First-principles data

compound; symmetry; case; theory; result
RuPtCuAl6; P4mm; -; BLYP; DOS within ~0.2 eV of EF 0.386 states/eV per atom
GaAl2P3; Cc; uniaxial strain ε = +1% along [100]; GGA-PBEsol; average electron effective mass 0.34 mₑ